DFT results

## orthorhombic Sb2Se3 (space group Pnma), interstitial F
DD-RSH-CAM results
d_NN(F–Sb) at q = +1: 1.98 Å
d_NN(F–Sb) at q = -1: 2.04 Å